Relaxed structures from a DFT study of an ordered alloy with Pd on 1 of 16 Mo sites in Mo (Im-3m); neutral Mo15Pd cell of symmetry Pm-3m, in tension along [100]

They can include metastable forms, forms that only their symmetry keeps from distorting, and reference structures, such as a clean host or a free molecule. Many lattices were held, and may come from another functional.

The crystal with its guest (Mo15Pd), relaxed in r2SCAN with the lattice free:
{"group": "Pm-3m", "cell": {"a": 6.3}, "sites": [["Mo", "1b", 0.5, 0.5, 0.5], ["Mo", "3c", 0, 0.5, 0.5], ["Mo", "3d", 0, 0, 0.5], ["Mo", "8g", 0.2535, 0.2535, 0.2535], ["Pd", "1a", 0, 0, 0]]}

The crystal with its guest (Mo15Pd), relaxed in r2SCAN with its tensile strain held at 1% and its other strains free:
{"group": "P4/mmm", "cell": {"a": 6.281, "c": 6.363}, "sites": [["Mo", "1b", 0, 0, 0.5], ["Mo", "1c", 0.5, 0.5, 0], ["Mo", "1d", 0.5, 0.5, 0.5], ["Mo", "2e", 0, 0.5, 0.5], ["Mo", "2f", 0, 0.5, 0], ["Mo", "8r", 0.2534, 0.2534, 0.2539], ["Pd", "1a", 0, 0, 0]]}

The crystal with its guest (Mo15Pd), relaxed in r2SCAN with its tensile strain held at 2.5% and its other strains free:
{"group": "P4/mmm", "cell": {"a": 6.254, "c": 6.457}, "sites": [["Mo", "1b", 0, 0, 0.5], ["Mo", "1c", 0.5, 0.5, 0], ["Mo", "1d", 0.5, 0.5, 0.5], ["Mo", "2e", 0, 0.5, 0.5], ["Mo", "2f", 0, 0.5, 0], ["Mo", "8r", 0.2531, 0.2531, 0.2544], ["Pd", "1a", 0, 0, 0]]}

The crystal with its guest (Mo15Pd), relaxed in r2SCAN with its tensile strain held at 5% and its other strains free:
{"group": "P4/mmm", "cell": {"a": 6.21, "c": 6.615}, "sites": [["Mo", "1b", 0, 0, 0.5], ["Mo", "1c", 0.5, 0.5, 0], ["Mo", "1d", 0.5, 0.5, 0.5], ["Mo", "2e", 0, 0.5, 0.5], ["Mo", "2f", 0, 0.5, 0], ["Mo", "8r", 0.2525, 0.2525, 0.2554], ["Pd", "1a", 0, 0, 0]]}

The crystal with its guest (Mo15Pd), relaxed in r2SCAN with its tensile strain held at 7.5% and its other strains free:
{"group": "P4/mmm", "cell": {"a": 6.165, "c": 6.772}, "sites": [["Mo", "1b", 0, 0, 0.5], ["Mo", "1c", 0.5, 0.5, 0], ["Mo", "1d", 0.5, 0.5, 0.5], ["Mo", "2e", 0, 0.5, 0.5], ["Mo", "2f", 0, 0.5, 0], ["Mo", "8r", 0.2518, 0.2518, 0.2563], ["Pd", "1a", 0, 0, 0]]}

The crystal with its guest (Mo15Pd), relaxed in r2SCAN with its tensile strain held at 10% and its other strains free:
{"group": "P4/mmm", "cell": {"a": 6.117, "c": 6.93}, "sites": [["Mo", "1b", 0, 0, 0.5], ["Mo", "1c", 0.5, 0.5, 0], ["Mo", "1d", 0.5, 0.5, 0.5], ["Mo", "2e", 0, 0.5, 0.5], ["Mo", "2f", 0, 0.5, 0], ["Mo", "8r", 0.251, 0.251, 0.2574], ["Pd", "1a", 0, 0, 0]]}

The crystal with its guest (Mo15Pd), relaxed in r2SCAN with its tensile strain held at 12.5% and its other strains free:
{"group": "P4/mmm", "cell": {"a": 6.06, "c": 7.087}, "sites": [["Mo", "1b", 0, 0, 0.5], ["Mo", "1c", 0.5, 0.5, 0], ["Mo", "1d", 0.5, 0.5, 0.5], ["Mo", "2e", 0, 0.5, 0.5], ["Mo", "2f", 0, 0.5, 0], ["Mo", "8r", 0.2498, 0.2498, 0.2589], ["Pd", "1a", 0, 0, 0]]}

The crystal with its guest (Mo15Pd), relaxed in r2SCAN with its tensile strain held at 15% and its other strains free:
{"group": "P4/mmm", "cell": {"a": 5.998, "c": 7.245}, "sites": [["Mo", "1b", 0, 0, 0.5], ["Mo", "1c", 0.5, 0.5, 0], ["Mo", "1d", 0.5, 0.5, 0.5], ["Mo", "2e", 0, 0.5, 0.5], ["Mo", "2f", 0, 0.5, 0], ["Mo", "8r", 0.2488, 0.2488, 0.2602], ["Pd", "1a", 0, 0, 0]]}

The crystal with its guest (Mo15Pd), relaxed in r2SCAN with its tensile strain held at 11.25% and its other strains free:
{"group": "P4/mmm", "cell": {"a": 6.09, "c": 7.008}, "sites": [["Mo", "1b", 0, 0, 0.5], ["Mo", "1c", 0.5, 0.5, 0], ["Mo", "1d", 0.5, 0.5, 0.5], ["Mo", "2e", 0, 0.5, 0.5], ["Mo", "2f", 0, 0.5, 0], ["Mo", "8r", 0.2504, 0.2504, 0.2582], ["Pd", "1a", 0, 0, 0]]}

The crystal with its guest (Mo15Pd), relaxed in PBEsol with the lattice free:
{"group": "Pm-3m", "cell": {"a": 6.258}, "sites": [["Mo", "1b", 0.5, 0.5, 0.5], ["Mo", "3c", 0, 0.5, 0.5], ["Mo", "3d", 0, 0, 0.5], ["Mo", "8g", 0.2537, 0.2537, 0.2537], ["Pd", "1a", 0, 0, 0]]}

The crystal with its guest (Mo15Pd), relaxed in PBEsol with its tensile strain held at 1% and its other strains free:
{"group": "P4/mmm", "cell": {"a": 6.239, "c": 6.321}, "sites": [["Mo", "1b", 0, 0, 0.5], ["Mo", "1c", 0.5, 0.5, 0], ["Mo", "1d", 0.5, 0.5, 0.5], ["Mo", "2e", 0, 0.5, 0.5], ["Mo", "2f", 0, 0.5, 0], ["Mo", "8r", 0.2535, 0.2535, 0.254], ["Pd", "1a", 0, 0, 0]]}

The crystal with its guest (Mo15Pd), relaxed in PBEsol with its tensile strain held at 2.5% and its other strains free:
{"group": "P4/mmm", "cell": {"a": 6.211, "c": 6.415}, "sites": [["Mo", "1b", 0, 0, 0.5], ["Mo", "1c", 0.5, 0.5, 0], ["Mo", "1d", 0.5, 0.5, 0.5], ["Mo", "2e", 0, 0.5, 0.5], ["Mo", "2f", 0, 0.5, 0], ["Mo", "8r", 0.2533, 0.2533, 0.2546], ["Pd", "1a", 0, 0, 0]]}

The crystal with its guest (Mo15Pd), relaxed in PBEsol with its tensile strain held at 5% and its other strains free:
{"group": "P4/mmm", "cell": {"a": 6.165, "c": 6.571}, "sites": [["Mo", "1b", 0, 0, 0.5], ["Mo", "1c", 0.5, 0.5, 0], ["Mo", "1d", 0.5, 0.5, 0.5], ["Mo", "2e", 0, 0.5, 0.5], ["Mo", "2f", 0, 0.5, 0], ["Mo", "8r", 0.2526, 0.2526, 0.2555], ["Pd", "1a", 0, 0, 0]]}

The crystal with its guest (Mo15Pd), relaxed in PBEsol with its tensile strain held at 7.5% and its other strains free:
{"group": "P4/mmm", "cell": {"a": 6.119, "c": 6.728}, "sites": [["Mo", "1b", 0, 0, 0.5], ["Mo", "1c", 0.5, 0.5, 0], ["Mo", "1d", 0.5, 0.5, 0.5], ["Mo", "2e", 0, 0.5, 0.5], ["Mo", "2f", 0, 0.5, 0], ["Mo", "8r", 0.2518, 0.2518, 0.2565], ["Pd", "1a", 0, 0, 0]]}

The crystal with its guest (Mo15Pd), relaxed in PBEsol with its tensile strain held at 10% and its other strains free:
{"group": "P4/mmm", "cell": {"a": 6.069, "c": 6.884}, "sites": [["Mo", "1b", 0, 0, 0.5], ["Mo", "1c", 0.5, 0.5, 0], ["Mo", "1d", 0.5, 0.5, 0.5], ["Mo", "2e", 0, 0.5, 0.5], ["Mo", "2f", 0, 0.5, 0], ["Mo", "8r", 0.2508, 0.2508, 0.2575], ["Pd", "1a", 0, 0, 0]]}

The crystal with its guest (Mo15Pd), relaxed in PBEsol with its tensile strain held at 12.5% and its other strains free:
{"group": "P4/mmm", "cell": {"a": 6.01, "c": 7.041}, "sites": [["Mo", "1b", 0, 0, 0.5], ["Mo", "1c", 0.5, 0.5, 0], ["Mo", "1d", 0.5, 0.5, 0.5], ["Mo", "2e", 0, 0.5, 0.5], ["Mo", "2f", 0, 0.5, 0], ["Mo", "8r", 0.2496, 0.2496, 0.2589], ["Pd", "1a", 0, 0, 0]]}

The crystal with its guest (Mo15Pd), relaxed in PBEsol with its tensile strain held at 15% and its other strains free:
{"group": "P4/mmm", "cell": {"a": 5.944, "c": 7.197}, "sites": [["Mo", "1b", 0, 0, 0.5], ["Mo", "1c", 0.5, 0.5, 0], ["Mo", "1d", 0.5, 0.5, 0.5], ["Mo", "2e", 0, 0.5, 0.5], ["Mo", "2f", 0, 0.5, 0], ["Mo", "8r", 0.2488, 0.2488, 0.2595], ["Pd", "1a", 0, 0, 0]]}

The crystal with its guest (Mo15Pd), relaxed in PBEsol with its tensile strain held at 11.25% and its other strains free:
{"group": "P4/mmm", "cell": {"a": 6.04, "c": 6.962}, "sites": [["Mo", "1b", 0, 0, 0.5], ["Mo", "1c", 0.5, 0.5, 0], ["Mo", "1d", 0.5, 0.5, 0.5], ["Mo", "2e", 0, 0.5, 0.5], ["Mo", "2f", 0, 0.5, 0], ["Mo", "8r", 0.2502, 0.2502, 0.2583], ["Pd", "1a", 0, 0, 0]]}

The crystal with its guest (Mo15Pd), relaxed in RPBE with the lattice free:
{"group": "Pm-3m", "cell": {"a": 6.352}, "sites": [["Mo", "1b", 0.5, 0.5, 0.5], ["Mo", "3c", 0, 0.5, 0.5], ["Mo", "3d", 0, 0, 0.5], ["Mo", "8g", 0.2538, 0.2538, 0.2538], ["Pd", "1a", 0, 0, 0]]}

The crystal with its guest (Mo15Pd), relaxed in RPBE with its tensile strain held at 1% and its other strains free:
{"group": "P4/mmm", "cell": {"a": 6.333, "c": 6.415}, "sites": [["Mo", "1b", 0, 0, 0.5], ["Mo", "1c", 0.5, 0.5, 0], ["Mo", "1d", 0.5, 0.5, 0.5], ["Mo", "2e", 0, 0.5, 0.5], ["Mo", "2f", 0, 0.5, 0], ["Mo", "8r", 0.2536, 0.2536, 0.2541], ["Pd", "1a", 0, 0, 0]]}

The crystal with its guest (Mo15Pd), relaxed in RPBE with its tensile strain held at 2.5% and its other strains free:
{"group": "P4/mmm", "cell": {"a": 6.305, "c": 6.51}, "sites": [["Mo", "1b", 0, 0, 0.5], ["Mo", "1c", 0.5, 0.5, 0], ["Mo", "1d", 0.5, 0.5, 0.5], ["Mo", "2e", 0, 0.5, 0.5], ["Mo", "2f", 0, 0.5, 0], ["Mo", "8r", 0.2534, 0.2534, 0.2547], ["Pd", "1a", 0, 0, 0]]}

The crystal with its guest (Mo15Pd), relaxed in RPBE with its tensile strain held at 5% and its other strains free:
{"group": "P4/mmm", "cell": {"a": 6.259, "c": 6.669}, "sites": [["Mo", "1b", 0, 0, 0.5], ["Mo", "1c", 0.5, 0.5, 0], ["Mo", "1d", 0.5, 0.5, 0.5], ["Mo", "2e", 0, 0.5, 0.5], ["Mo", "2f", 0, 0.5, 0], ["Mo", "8r", 0.2527, 0.2527, 0.2557], ["Pd", "1a", 0, 0, 0]]}

The crystal with its guest (Mo15Pd), relaxed in RPBE with its tensile strain held at 7.5% and its other strains free:
{"group": "P4/mmm", "cell": {"a": 6.214, "c": 6.828}, "sites": [["Mo", "1b", 0, 0, 0.5], ["Mo", "1c", 0.5, 0.5, 0], ["Mo", "1d", 0.5, 0.5, 0.5], ["Mo", "2e", 0, 0.5, 0.5], ["Mo", "2f", 0, 0.5, 0], ["Mo", "8r", 0.252, 0.252, 0.2568], ["Pd", "1a", 0, 0, 0]]}

The crystal with its guest (Mo15Pd), relaxed in RPBE with its tensile strain held at 10% and its other strains free:
{"group": "P4/mmm", "cell": {"a": 6.163, "c": 6.987}, "sites": [["Mo", "1b", 0, 0, 0.5], ["Mo", "1c", 0.5, 0.5, 0], ["Mo", "1d", 0.5, 0.5, 0.5], ["Mo", "2e", 0, 0.5, 0.5], ["Mo", "2f", 0, 0.5, 0], ["Mo", "8r", 0.251, 0.251, 0.258], ["Pd", "1a", 0, 0, 0]]}

The crystal with its guest (Mo15Pd), relaxed in RPBE with its tensile strain held at 12.5% and its other strains free:
{"group": "P4/mmm", "cell": {"a": 6.105, "c": 7.146}, "sites": [["Mo", "1b", 0, 0, 0.5], ["Mo", "1c", 0.5, 0.5, 0], ["Mo", "1d", 0.5, 0.5, 0.5], ["Mo", "2e", 0, 0.5, 0.5], ["Mo", "2f", 0, 0.5, 0], ["Mo", "8r", 0.2497, 0.2497, 0.2597], ["Pd", "1a", 0, 0, 0]]}

The crystal with its guest (Mo15Pd), relaxed in RPBE with its tensile strain held at 15% and its other strains free:
{"group": "P4/mmm", "cell": {"a": 6.041, "c": 7.304}, "sites": [["Mo", "1b", 0, 0, 0.5], ["Mo", "1c", 0.5, 0.5, 0], ["Mo", "1d", 0.5, 0.5, 0.5], ["Mo", "2e", 0, 0.5, 0.5], ["Mo", "2f", 0, 0.5, 0], ["Mo", "8r", 0.2489, 0.2489, 0.2609], ["Pd", "1a", 0, 0, 0]]}

The crystal with its guest (Mo15Pd), relaxed in RPBE with its tensile strain held at 11.25% and its other strains free:
{"group": "P4/mmm", "cell": {"a": 6.135, "c": 7.066}, "sites": [["Mo", "1b", 0, 0, 0.5], ["Mo", "1c", 0.5, 0.5, 0], ["Mo", "1d", 0.5, 0.5, 0.5], ["Mo", "2e", 0, 0.5, 0.5], ["Mo", "2f", 0, 0.5, 0], ["Mo", "8r", 0.2504, 0.2504, 0.2589], ["Pd", "1a", 0, 0, 0]]}
